First-principles data

* GaAgGe₂O₆ [C2/c]: DFT (r2SCAN) electron density of states mass 0.36 m_e, effective density of conduction states at 300 K 5.4e+18 per cm³, distance to the next conduction band 2.62 eV, hole mass 7.1 m_e, hole density of states mass 7.0 m_e, effective density of valence states at 300 K 4.6e+20 per cm³
* BaCu₂Te₂O₆Cl₂ [P2₁]: DFT (r2SCAN) bulk modulus 45 GPa
* ZnAu₄Y₂Ca [R3̄m]: DFT (r2SCAN) states at Fermi level with spin-orbit coupling 0.53 per eV per atom
* GaCuNiZr [F4̄3m]: DFT (r2SCAN) mean Bader charge (Zr) 1.51 e, mean Bader charge (Ni) -0.82 e, mean Bader charge (Cu) -0.52 e, mean Bader charge (Ga) -0.17 e
* Au₂AgCa [P4/mmm]: DFT (r2SCAN) electrons per atom (filled shells, Ag 4d) 9.9, band centre from the Fermi level (filled shells, Ag 4d) -4.58 eV, electrons per atom (filled shells, Au 5d) 9.8, band centre from the Fermi level (filled shells, Au 5d) -4.29 eV
* scheelite-type ThGeO₄: DFT (r2SCAN) mean Bader basin volume (Th) 16.8 Å³, mean Bader basin volume (Ge) 7.3 Å³, mean Bader basin volume (O) 13.1 Å³
* Sc6CrTe2 [P-62m]: DFT (r2SCAN) resistivity times mean free path along worst axis 59.4 ×10⁻¹⁶ Ω m²
* CsHI [Immm]: hybrid DFT (HSE06) theoretical band gap 5.10 eV
* Mg8In3Ga2 [Cmmm]: DFT (r2SCAN) resistivity times mean free path along worst axis 27.3 ×10⁻¹⁶ Ω m²
* PaCuKS₃ [Cmcm]: DFT (r2SCAN) mean Bader basin volume (K) 21.4 Å³, mean Bader basin volume (Cu) 13.6 Å³, mean Bader basin volume (Pa) 19.9 Å³, mean Bader basin volume (S) 30.5 Å³
* TbCuB5O10 [Ibam]: DFT (r2SCAN) effective density of valence states at 300 K 2.3e+20 per cm³, distance to the next valence band of its spin 0.05 eV, distance to the valence top of the other spin 0.17 eV
* Cu₂PdRhSc₄ [R3̄m]: DFT (r2SCAN) interband ε2 (0.5 eV) 70, interband ε2 (0.75 eV) 27, interband ε2 (1 eV) 14, interband ε2 (1.25 eV) 9.5, interband ε2 (1.5 eV) 7.6, interband ε2 (2 eV) 6.0
* Co₂YBa₂F₁₁ [P3₂]: r²SCAN+U net magnetic moment 0.00 μB per atom
* USiAsO [Pmmn]: DFT (r2SCAN) sizes of spin moments (with spin-orbit coupling, U) 1.61 μB
* Sc6Fe2Au [Immm]: DFT (r2SCAN) log moment slope with log volume 1.24, hydrostatic bulk modulus 74.1 GPa
* RhFeScSi₂ [I4̄m2]: DFT (r2SCAN) resistivity times mean free path along worst axis 22.4 ×10⁻¹⁶ Ω m²
* Ga₂Pt₇Ca₃ [R3̄m]: DFT (r2SCAN) reflectance (450 nm) 58 %, reflectance (550 nm) 63 %, reflectance (633 nm) 62 %, reflectance (650 nm) 61 %
* Sn₂MnF₁₁ [C2]: r²SCAN+U density 4.67 g/cm³
* PdRhCo [Cmcm]: DFT (r2SCAN) absorption of a small sphere in water (400 to 700 nm) 9.9 μm²/μm³, absorption of a small sphere in water (700 to 1350 nm) 2.8 μm²/μm³
* Fr2LiGdBr6 [Fm-3m]: r²SCAN+rVV10 energy above hull 0.0 meV/atom, density 5.34 g/cm³, formation energy with spin-orbit coupling -2.059 eV/atom
* Y6PtI10 [P-1]: r²SCAN+rVV10 elastic constant (C24) -0.8 GPa, elastic constant (C25) -1.4 GPa, elastic constant (C26) -5.4 GPa, elastic constant (C34) -6.2 GPa, elastic constant (C35) -3.7 GPa, elastic constant (C36) 0.5 GPa
* Fe2Co [Cmmm]: DFT (r2SCAN) magnetisation 2.48 T, spin polarisation at Fermi level -26 % [experimental value: Fe2Co (phase not stated): saturation magnetisation = 2.43 T (298 K, saturation induction, approximate composition)]
* GaZn₂Pt₄Hf [P4/mmm]: DFT (r2SCAN) states at the Fermi level 0.25 per eV per atom
* C36 Laves phase Cr₂Ti: DFT (r2SCAN) unscreened plasma energy of free electrons 3.37 eV, least unscreened plasma energy over polarisations 3.01 eV, lowest plasmon 10.28 eV, plasmonic quality −ε1/ε2 at 633 nm 0.11, sunlight absorbed by an opaque piece 36 %, daylight through a 10 nm film 12 %